Simulation summary

According to r2SCAN+rVV10, Mo-site Ir in 2H-MoTe2 has a Bader charge on Ir for defect charge state q = +1 of -0.51 e and a Bader charge on Ir for defect charge state q = 0 of -0.50 e.